Simulation summary

N₂PV₆ (P3̄1m, No. 162) ([112̄0], [11̄00] shear strain component = +2.25%) was studied in MACE-MPA-0 (machine-learned potential), where its strain energy equals 1.051 meV atom⁻¹ and its shear stress equals 1.279 GPa.
Within DFT (PBEsol), GaAlO3 (Cm) (-0.75% biaxial strain in the (001) plane) is found to have a strain energy of 1.236 meV atom⁻¹ and a ⟨σ_∥⟩ (tension positive) of -2.551 GPa.
Within PET-MAD-S 1.6 (machine-learned potential), an ultrathin sheet of Bi₂Sb₂SeTe₅ (+3% uniaxial strain along the shortest lattice vector, other dimensions fixed) is found to have a strain energy of 4.572 meV atom⁻¹ and a uniaxial stress (tension positive) of 1.479 N/m.
BiK₃O₃ (P2₁3, No. 198) (-1.5% isotropic strain within the (111) plane) was studied in PET-OMAD-S+D3(BJ) (machine-learned potential), where its strain energy equals 0.943 meV atom⁻¹ and its ⟨σ_∥⟩ (tension positive) equals -0.506 GPa.
Within AM05, alpha-cesium chloride (Pm3̄m, No. 221) (+0.75% isotropic strain within the (001) plane) is found to have a strain energy of 0.522 meV atom⁻¹ and a ⟨σ_∥⟩ (tension positive) of 0.312 GPa.
Within DFT (PBEsol), BaLiP (P6̄2m, No. 189) ((0001) biaxial strain, ε_∥ = +2.4%, ε_⊥ = 0) is found to have a strain energy of 6.999 meV atom⁻¹ and a ⟨σ_∥⟩ (tension positive) of 1.789 GPa.
Within SevenNet-l3i5 (machine-learned potential), α′-CoFe (-1% isotropic strain within the (001) plane) is found to have a strain energy of 0.082 meV atom⁻¹ and a ⟨σ_∥⟩ (tension positive) of -0.071 GPa.
MoO₁₂W₃ (P4, No. 75) (-1.2% isotropic strain within the (100) plane) was studied in PET-MAD-S 1.6 (machine-learned potential), where its strain energy equals 2.125 meV atom⁻¹ and its ⟨σ_∥⟩ (tension positive) equals -2.098 GPa.
Within DFT (PBEsol), 3R-copper indium oxide (-1% isotropic strain within the (0001) plane) is found to have a strain energy of 1.821 meV atom⁻¹ and a ⟨σ_∥⟩ (tension positive) of -1.901 GPa.
Within DFT (PBE), BaHf₂O₆Sr (P4/mmm, No. 123) ((001) biaxial strain, ε_∥ = +1.6%, ε_⊥ = 0) is found to have a strain energy of 8.383 meV atom⁻¹ and a ⟨σ_∥⟩ (tension positive) of 5.889 GPa.
2H-tin(IV) sulfide ((0001) biaxial strain, ε_∥ = -2.4%, ε_⊥ = 0) was studied in r2SCAN+D3(BJ), where its strain energy equals 15.50 meV atom⁻¹ and its ⟨σ_∥⟩ (tension positive) equals -4.628 GPa.
Within DFT (r2SCAN), AlGaIn₂O₆ (R3, No. 146) (+2.4% isotropic strain within the (0001) plane) is found to have a strain energy of 16.14 meV atom⁻¹ and a ⟨σ_∥⟩ (tension positive) of 9.718 GPa.
Within PET-OMat-S (machine-learned potential), an ultrathin sheet of antimony sulfide (strained +1% along both in-plane axes) is found to have a strain energy of 1.334 meV atom⁻¹ and an avg. in-plane σ_2D (tension > 0) of 0.785 N/m.
An ultrathin sheet of Hf₃Se₇TeZr (strained +2.4% along both in-plane axes) was studied in DFT (PBEsol), where its strain energy equals 9.742 meV atom⁻¹ and its avg. in-plane σ_2D (tension > 0) equals 1.659 N/m.
Hg2SeTe (P-4m2) (-4.5% uniaxial strain along [001], other dimensions held) was studied in Stillinger-Weber (force field), where its strain energy equals 12.77 meV atom⁻¹ and its uniaxial stress (tension positive) equals -3.001 GPa.
Cl₈InTa (P2, No. 3) (+0.75% isotropic strain within the (010) plane) was studied in PBE+D3(BJ), where its strain energy equals 0.054 meV atom⁻¹ and its ⟨σ_∥⟩ (tension positive) equals 0.137 GPa.
Within MACE-MPA-0 (machine-learned potential), SrSnO3 (R-3) (-2% uniaxial strain along [0001]) is found to have a strain energy of 2.347 meV atom⁻¹ and a uniaxial stress (tension positive) of -2.458 GPa.
molybdenum sulfide selenide (C2/m, No. 12) ((100) biaxial strain, ε_∥ = +2%, ε_⊥ = 0) was studied in GFN1-xTB (tight binding) (remark: doubtful: it relaxed to a cell whose proportions differ from the given one's by over 8%), where its strain energy equals 7.962 meV atom⁻¹ and its ⟨σ_∥⟩ (tension positive) equals 3.218 GPa.
AlAs₆In₆P (Cm, No. 8) (+2% isotropic strain within the (010) plane) was studied in SevenNet-0+D3(BJ) (machine-learned potential), where its strain energy equals 5.714 meV atom⁻¹ and its ⟨σ_∥⟩ (tension positive) equals 1.679 GPa.
An ultrathin sheet of Mo₂SSe₃ (uniaxially strained by +3.2% along a shortest lattice vector) was studied in GFN1-xTB (tight binding), where its strain energy equals 7.104 meV atom⁻¹ and its uniaxial stress (tension positive) equals 2.127 N/m.
Within DFT (PBE), HfO₈Zr₃ (C222, No. 21) (-1.5% isotropic strain within the (100) plane) is found to have a strain energy of 3.409 meV atom⁻¹ and a ⟨σ_∥⟩ (tension positive) of -2.511 GPa.
BaZrNi8Sn2 (Cmmm) (-0.75% uniaxial strain along [100]) was studied in MACE-MPA-0 (machine-learned potential), where its strain energy equals 0.325 meV atom⁻¹ and its uniaxial stress (tension positive) equals -0.880 GPa.
Within GFN1-xTB (tight binding), AlAs₂Ga (Cm, No. 8) (uniaxial strain ε = -0.8% along [100]) is found to have a strain energy of 0.423 meV atom⁻¹ and a uniaxial stress (tension positive) of -0.747 GPa.
Within SevenNet-0 (machine-learned potential), CrN₃TiZr (Imm2, No. 44) (+2% isotropic strain within the (001) plane) is found to have a strain energy of 9.276 meV atom⁻¹ and a ⟨σ_∥⟩ (tension positive) of 7.185 GPa.